hydroxylated α-cristobalite SiO2(101) (single silanols, 4.9 OH/nm²), C atom (in C8H26N4Zr; bonded to 3 H and N; one of 8 alike) of reacted Zr(NMe2)4 (turned into C8H26N4Zr (with H2 from the slab, on O)), adsorbate coverage of 0.61 per nm²
functional: HSE06 ΔSCF on r2SCAN+rVV10 geometries
remark: not checked against measurements; other products may be lower
core-level C 1s binding-energy shift (relative to C bonded to 3 H and N in gaseous Zr(NMe2)4): 0.40 eV